Calculated properties

| crystal | symmetry | method | energy of formation [eV per atom] | measured |
|---|---|---|---|---|
| rhombohedral ZrNbC2 | R-3m, No. 166 | DFT (r2SCAN) | -0.8 | - |
| hexagonal MgB2 | - | r²SCAN+rVV10 | -0.2 | formation enthalpy -13.3 kcal/mol, or -0.192 eV/atom (298 K) |
| rhombohedral ordered CdTe0.5S0.5 | R3m, No. 160 | r²SCAN+rVV10 | -0.6 | - |
| hexagonal Ti8Nb | P6/mmm, No. 191 | r²SCAN+rVV10 | 0.0 | - |